DFT results

formula; case; method; remark; ¹¹⁵In Fermi contact hyperfine coupling [MHz]; smallest-magnitude principal value of the ¹¹⁵In hyperfine tensor [MHz]; intermediate-magnitude principal value of the ¹¹⁵In hyperfine tensor [MHz]; A_max(¹¹⁵In) (hyperfine principal value of largest magnitude) [MHz]
amorphous InGaZnO₄ with a low mass density of 5.24 g cm⁻³; "In atom (neighbours O at 2.09, 2.12, 2.13, 2.16 and 2.26 Å; nearest metal In at 3.16 Å; 4.21 Å from the defect) at an O vacancy (charge +1; the missing O was bonded to 2 Ga and 1 Zn; nearest metals Ga at 1.8 Å, Ga at 1.8 Å, Zn at 2.2 Å, Ga at 3.2 Å and In at 3.4 Å)"; LAK on r²SCAN geometries; "not checked against measurements; a learned potential made the glass; the isotropic part lacks core polarization; this form is never the stable one in HSE06"; 90.0; 86.0; 86.0; 98.0
amorphous In-Ga-Zn oxide (In:Ga:Zn = 3:1:2); "In atom (neighbours O at 2.06, 2.10, 2.13 and 2.19 Å; nearest metal Ga at 2.78 Å; 1.98 Å from the defect) at an O vacancy (charge +1; the missing O was bonded to 1 In, 1 Ga and 2 Zn; nearest metals Ga at 1.8 Å, In at 2.0 Å, Zn at 2.6 Å, Zn at 2.8 Å and Zn at 2.9 Å)"; r2SCAN; "not checked against measurements; a learned potential made the glass; the structure isn't a minimum in HSE06; this method's Ga and In couplings were 30 to 70% too small in two measured radicals; the isotropic part lacks core polarization; this form is never the stable one in HSE06"; 803; 738; 753; 917
amorphous In-Ga-Zn-O (In:Ga:Zn = 2:1:1); "In atom (neighbours O at 2.10, 2.11, 2.12, 2.18 and 2.19 Å; nearest metal In at 3.07 Å; 4.87 Å from the defect) at an O vacancy (charge +1; the missing O was bonded to 2 In and 2 Zn; nearest metals In at 2.1 Å, Zn at 2.2 Å, In at 2.3 Å, Zn at 2.5 Å and Zn at 3.5 Å)"; HSE06 on r²SCAN geometries; "not checked against measurements; a learned potential made the glass; it may ionize in a larger cell; this method's Ga and In couplings were 30 to 70% too small in two measured radicals; the isotropic part lacks core polarization; this form is never the stable one in HSE06"; 66.9; 65.3; 65.5; 70.0
amorphous In-Zn oxide (In:Zn = 1:2); "In atom (neighbours O at 2.10, 2.10, 2.10 and 2.26 Å; nearest metal Zn at 2.89 Å; 1.81 Å from the defect) with the most spin in its sphere at an O vacancy (charge +1; the missing O was bonded to 1 In and 3 Zn; nearest metals Zn at 1.7 Å, In at 1.8 Å, Zn at 2.2 Å, Zn at 2.7 Å and In at 3.2 Å)"; HSE06 on r²SCAN geometries; "not checked against measurements; a learned potential made the glass; it may ionize in a larger cell; this method's Ga and In couplings were 30 to 70% too small in two measured radicals; the isotropic part lacks core polarization; this form is never the stable one in HSE06"; 2155; 2100; 2103; 2261
amorphous indium zinc oxide with an atomic In:Zn ratio of 2:1; "In atom (neighbours O at 2.08, 2.10, 2.13, 2.18 and 2.23 Å; nearest metal In at 3.12 Å; 4.67 Å from the defect) at an O vacancy (charge +1; the missing O was bonded to 3 In; nearest metals In at 1.5 Å, In at 1.9 Å, In at 3.4 Å, Zn at 3.5 Å and In at 3.5 Å)"; r2SCAN; "not checked against measurements; a learned potential made the glass; it may ionize in a larger cell; this method's Ga and In couplings were 30 to 70% too small in two measured radicals; the isotropic part lacks core polarization; this form is never the stable one in HSE06"; 114; 112; 112; 118
amorphous In-Ga-Zn-O (In:Ga:Zn = 1:1:2); "In atom (neighbours O at 2.04, 2.09, 2.12, 2.14 and 2.31 Å; nearest metal Zn at 2.92 Å; 4.61 Å from the defect) at an O vacancy (charge +1; the missing O was bonded to 2 Ga and 1 Zn; nearest metals Ga at 1.7 Å, Ga at 2.2 Å, Ga at 3.1 Å, Zn at 3.3 Å and Zn at 3.4 Å)"; LAK on r²SCAN geometries; "not checked against measurements; a learned potential made the glass; the isotropic part lacks core polarization; this form is never the stable one in HSE06"; 158; 154; 155; 164
amorphous In-Ga-Zn oxide (In:Ga:Zn = 4:2:3); "In atom (neighbours O at 2.02, 2.15, 2.15, 2.23 and 2.37 Å; nearest metal Zn at 2.96 Å; 2.27 Å from the defect) at an O vacancy holding one H (charge 0; as H on metal; the missing O was bonded to 1 In, 1 Ga and 2 Zn; nearest metals In at 1.7 Å, In at 2.2 Å, In at 2.3 Å, Zn at 2.9 Å and Ga at 3.4 Å)"; HSE06 on r²SCAN geometries; "not checked against measurements; a learned potential made the glass; this method's Ga and In couplings were 30 to 70% too small in two measured radicals; the isotropic part lacks core polarization; this form is never the stable one in HSE06"; 587; 549; 550; 664
amorphous In-Zn oxide (In:Zn = 5:1); "In atom (neighbours O at 2.15, 2.18, 2.19, 2.23, 2.29 and 2.45 Å; nearest metal Zn at 3.09 Å; 4.93 Å from the defect) at an O vacancy (charge +1; the missing O was bonded to 3 In; nearest metals In at 1.8 Å, In at 2.0 Å, In at 2.2 Å, In at 3.6 Å and In at 3.6 Å)"; HSE06 on r²SCAN geometries; "not checked against measurements; a learned potential made the glass; this method's Ga and In couplings were 30 to 70% too small in two measured radicals; the isotropic part lacks core polarization; this form is never the stable one in HSE06"; 31.1; 29.3; 29.5; 34.4
amorphous In-Ga-Zn-O (In:Ga:Zn = 2:1:2); "In atom (neighbours O at 2.08, 2.09, 2.11, 2.28 and 2.31 Å; nearest metal Ga at 3.06 Å; 3.32 Å from the defect) at interstitial H (charge 0; as H on metal; nearest metals Zn at 1.7 Å, Zn at 2.8 Å, Ga at 2.9 Å, In at 3.2 Å and In at 3.3 Å)"; r2SCAN; "a learned potential made the glass; the structure isn't a minimum in HSE06; this method's Ga and In couplings were 30 to 70% too small in two measured radicals; the isotropic part lacks core polarization; this form is never the stable one in HSE06"; -16.8; -16.6; -16.8; -17.2
amorphous In-Ga-Zn-O (In:Ga:Zn = 2:3:1); "In atom (neighbours O at 2.06, 2.08, 2.18, 2.20 and 2.37 Å; nearest metal Zn at 3.25 Å; 4.43 Å from the defect) at an O vacancy (charge +1; the missing O was bonded to 2 In and 2 Ga; nearest metals Ga at 1.8 Å, Ga at 2.1 Å, In at 2.2 Å, In at 2.5 Å and Zn at 3.3 Å)"; r2SCAN; "not checked against measurements; a learned potential made the glass; this method's Ga and In couplings were 30 to 70% too small in two measured radicals; the isotropic part lacks core polarization; this form is never the stable one in HSE06"; 133; 129; 130; 141